Calculated properties

Crystal, Space group, Theory, Remark, Enthalpy of formation [eV per atom]
rhombohedral CoPdGeSi3, "R3m, #160", DFT-LDA, doubtful: it includes the strain energy of another functional's geometry, -0.4
HfTa2Se4, C2/m, r2SCAN meta-GGA, -, -1.0
tetragonal CrPt6As, "P4/mmm, #123", PET-OMat-S (machine-learned potential), -, -0.1
cubic URe2, "Fd-3m, #227", HSE06 hybrid DFT, doubtful, -0.1